Computed values

crystal & system & theory & remark & result \\
\hline
tetragonal (P42/nmc) ZrO2 with Si on 6.25% of the cation sites & clamped to the polar phase's (001) plane at 0% biaxial strain, in its own lowest orientation, one quasi-random Zr30Si2O64 cell & HSE06 on r²SCAN+rVV10 geometries & not checked against measurements; the tetragonal cell is distorted, and is tetragonal only on average & calculated band gap (counting any defect levels) 5.82 eV \\
gas-phase dissociative ionization e⁻ + Ru(cod)(CO)2 → Ru(CO)2⁺ + cod + 2 e⁻ & cod: 1,5-cyclooctadiene & r²SCAN-D4//ωB97X-D3(BJ) & not checked against measurements & thermochemical onset at 0 K 10.49 eV \\